DFT results

[r2SCAN] Co2La8Sr in C2/m: bare plasma frequency ωpl = 1.95 eV, square root of the mean-square Fermi velocity = 2.31 ×10⁵ m/s, ρλ = 32.2 ×10⁻¹⁶ Ω m², smallest intraband plasma frequency = 1.75 eV, plasma frequency along the direction where it is highest = 2.24 eV, ρ × λ (best axis) = 26.1 ×10⁻¹⁶ Ω m²
[r2SCAN] Ti6RhSb2 in P-62m: reflectivity at 450 nm = 49 %, reflectivity at 550 nm = 50 %, reflectivity at 633 nm = 56 %, reflectivity at 650 nm = 57 %
[r2SCAN] Sr2FeC2N2 in Ibam: principal EFG component Vzz at the C site = -3.18 ×10²¹ V/m², electric field gradient asymmetry η at the carbon nucleus = 0.86, principal EFG component Vzz at the N site = -1.77 ×10²¹ V/m², electric field gradient asymmetry η at the nitrogen nucleus = 0.75, magnitude of e²qQ/h at the N site = 0.875 MHz, highest zero-field quadrupole resonance frequency of the N nuclei = 0.820 MHz
[r2SCAN] InPd4Ba2Sb3 in P-4m2: bare plasma frequency ωpl = 4.07 eV, square root of the mean-square Fermi velocity = 5.30 ×10⁵ m/s, ρλ = 16.6 ×10⁻¹⁶ Ω m², smallest intraband plasma frequency = 2.60 eV, plasma frequency along the direction where it is highest = 4.63 eV, ρ × λ (best axis) = 13.0 ×10⁻¹⁶ Ω m²
[r2SCAN] AmLiSe2 in R-3m: imaginary part of the interband dielectric function at 3 eV = 1.9, imaginary part of the interband dielectric function at 5 eV = 6.4
[r2SCAN] Pb3Na6P4S16 in R3m: n-type DOS effective mass = 3.6 mₑ, effective DOS Nc (T = 300 K) = 1.7e+20 cm^-3, E_CB2 − E_CB1 = 0.13 eV, effective mass of a hole (m*h) = 1.7 mₑ, valence-band density-of-states effective mass = 3.4 mₑ, effective density of states in the valence band at room temperature = 1.6e+20 cm^-3
[r2SCAN] Ta2Sc4C3S3 in C2/c: enthalpy of formation = -1.40 eV/atom
[r2SCAN+rVV10] Cs3CuHg2Cl9 in P-3m1: theoretical fundamental gap including spin–orbit effects = 0.00 eV
[r2SCAN] Sn4Ni2La3 in C2/m: real part of the dielectric function at 633 nm = 4.3, imaginary part of the relative permittivity at 633 nm = 14
[r2SCAN] Au7Cu in Fm-3m: mean net atomic charge of Cu from Bader analysis = 0.41 e, mean net atomic charge of Au from Bader analysis = -0.06 e
[r2SCAN+U+rVV10] Tl2Cu3AsF12 in R-3m: principal EFG component Vzz at the As site = 0.05 ×10²¹ V/m², electric field gradient asymmetry η at the arsenic nucleus = 0.00, magnitude of e²qQ/h at the As site = 0.360 MHz, highest zero-field quadrupole resonance frequency of the As nuclei = 0.180 MHz
[r2SCAN] TiMo2Si6 in C222: mean net atomic charge of Ti from Bader analysis = 1.25 e, mean net atomic charge of Mo from Bader analysis = 0.22 e, mean net atomic charge of Si from Bader analysis = -0.28 e
[r2SCAN+U+rVV10] C8H18Cl3FeN2O6 in C2: average spin moment ms per Fe site including the moments it induces = 5 μ_B
[HSE06] LiBC2O4F2 in Cmcm: theoretical lowest direct bandgap = 5.74 eV, theoretical fundamental gap including spin–orbit effects = 5.59 eV
[r2SCAN] Ir3Rh7 in C2/m, 193Ir Mössbauer parameters: site-averaged isomer shift δIS (rel. to Ir metal) = 0.62 mm/s
[r2SCAN] Ta5W5Mo2 in C2/m: number of 5d electrons per tantalum atom in filled states = 4.0, centroid of the occupied Ta 5d PDOS (EF = 0) = -2.21 eV, number of 5d electrons per tungsten atom in filled states = 4.9, centroid of the occupied W 5d PDOS (EF = 0) = -2.38 eV, number of 4d electrons per molybdenum atom in filled states = 5.3, centroid of the occupied Mo 4d PDOS (EF = 0) = -2.31 eV